mBJ run on Cd2TeSe (P-4m2), -2.4% biaxial strain in the (110) plane finished: hole mass (harmonic mean over directions) = 0.349 m_e
PBE run on ordered Al0.25Ga0.75P (P-43m, #215) finished: hole mass (harmonic mean over directions) = 0.234 m_e
GFN1-xTB (tight binding) run on ordered Ge0.25Si0.75 (Cm, #8), -1% uniaxial strain along [001] (remark: doubtful: the gap is so narrow that the bands may be inverted) finished: hole mass (harmonic mean over directions) = 0.409 m_e
PBEsol run on Pb3ZnS2Se2 (P3m1, #156) finished: hole mass (harmonic mean over directions) = 0.563 m_e
LDA run on Cu2AlGaO4 (Imm2, #44), -0.5% biaxial strain in the (001) plane (remark: doubtful) finished: hole mass (harmonic mean over directions) = 2.269 m_e
PBEsol run on mullite-type Bi2Al4O9, -2.25% biaxial strain in the (001) plane, other dimensions held finished: hole mass (harmonic mean over directions) = 1.764 m_e, mean in-plane stress, positive in tension = -6.872 GPa
PBEsol run on WS3 (P21/c) finished: hole mass (harmonic mean over directions) = 1.578 m_e
optB88-vdW run on CdGe2Cl6 (P-3m1, #164) finished: hole mass (harmonic mean over directions) = 2.326 m_e
vdW-DF run on InGa3Te2Se2 (P3m1, #156) finished: hole mass (harmonic mean over directions) = 0.140 m_e
PBEsol run on Ge2Bi2SeTe4 (Cm) (remark: doubtful: the gap is so narrow that the bands may be inverted) finished: hole mass (harmonic mean over directions) = 0.218 m_e
r2SCAN run on RuTl3 (P42/mnm, #136) (remark: doubtful: the gap is so narrow that the bands may be inverted) finished: hole mass (harmonic mean over directions) = 0.155 m_e
PBEsol run on Cs2AgBiIBr5 (I4mm, #107), at 6 GPa finished: hole mass (harmonic mean over directions) = 0.248 m_e
LDA run on Zn7SeSTe5 (Cm, #8) finished: hole mass (harmonic mean over directions) = 0.196 m_e
PBE run on GaAlN2 (Cm), +2% biaxial strain in the (010) plane, other dimensions held finished: hole mass (harmonic mean over directions) = 0.578 m_e, energy relative to the unstrained cell = 11.66 meV/atom, mean in-plane stress, positive in tension = 8.187 GPa
PBE run on Na4PbCTe (R3m, #160) (remark: doubtful) finished: hole mass (harmonic mean over directions) = 1.488 m_e
PBE run on TiSi3O8 (Fmm2), on the lattice of GeSi3O8 (remark: doubtful) finished: hole mass (harmonic mean over directions) = 1.550 m_e
rev-vdW-DF2 run on ordered GeS0.25Se0.75 (Pmc21, #26), -2% uniaxial strain along [100] finished: hole mass (harmonic mean over directions) = 0.391 m_e, energy relative to the unstrained cell = 1.470 meV/atom, uniaxial stress, positive in tension = -1.074 GPa
rSCAN run on ZrTiO4 (P-4m2), at 10 GPa (remark: doubtful) finished: hole mass (harmonic mean over directions) = 1.164 m_e
LDA run on Ge4N4OS (Cm, #8), -3% biaxial strain in the (001) plane (remark: doubtful) finished: hole mass (harmonic mean over directions) = 2.041 m_e
PBE run on WTe2, atomically thin sheet, -1.5% uniaxial strain along a shortest lattice vector finished: hole mass (harmonic mean over directions) = 0.420 m_e, energy relative to the unstrained cell = 2.373 meV/atom, uniaxial stress, positive in tension = -1.405 N/m
r2SCAN run on SiPS3 (Pc) finished: hole mass (harmonic mean over directions) = 1.673 m_e
SCAN run on Tl2AlGaSe2Te2, sheet finished: hole mass (harmonic mean over directions) = 0.255 m_e
PBEsol run on Al4AsSb3 (I-42m), +1.2% biaxial strain in the (001) plane finished: hole mass (harmonic mean over directions) = 0.172 m_e, energy relative to the unstrained cell = 2.019 meV/atom, mean in-plane stress, positive in tension = 0.986 GPa
r2SCAN run on Sc2In3AlN6 (Pm, #6) (remark: doubtful) finished: hole mass (harmonic mean over directions) = 0.757 m_e
PBE+SOC run on B3 AlP finished: hole mass (harmonic mean over directions) = 0.348 m_e
r2SCAN run on Na3B2Ta2NbO12 (Amm2, #38) finished: hole mass (harmonic mean over directions) = 1.978 m_e
PBE run on RbAlO2 (Fd-3m, #227), +1.6% biaxial strain in the (111) plane (remark: doubtful) finished: hole mass (harmonic mean over directions) = 1.549 m_e
GFN1-xTB (tight binding) run on W2MoS6 (Cm, #8), +1.2% biaxial strain in the (001) plane finished: hole mass (harmonic mean over directions) = 0.722 m_e, energy relative to the unstrained cell = 2.041 meV/atom, mean in-plane stress, positive in tension = 1.539 GPa
PBEsol run on Hf4S7Se (P3m1) finished: hole mass (harmonic mean over directions) = 0.290 m_e
PBE run on Rb2Te (P63/mmc, #194), at 3 GPa finished: hole mass (harmonic mean over directions) = 0.405 m_e
WC run on Cs3As (Fm-3m, #225) finished: hole mass (harmonic mean over directions) = 0.733 m_e
PBEsol run on Y2InGaO6 (P-6m2, #187), on the lattice of Sc2InGaO6 finished: hole mass (harmonic mean over directions) = 1.205 m_e